At the RPBE level, Mo_5/TiN(100) (clean surface) (most stable configuration found, no reaction with the surface) (remark: the same calculation in r2SCAN+rVV10 missed its lab check) shows an E_b = [n E_adatom/slab − E_cluster/slab − (n − 1) E_slab]/n of 2.07 eV, a single-atom removal energy, referenced to an isolated adatom on the surface of 2.33 eV, an excess energy per atom relative to the bulk metal of 1.89 eV, a per-atom atomization energy of the supported cluster, to free atoms and the bare surface of 3.76 eV and an energy to split into supported clusters of 3 and 2 atoms of 3.19 eV.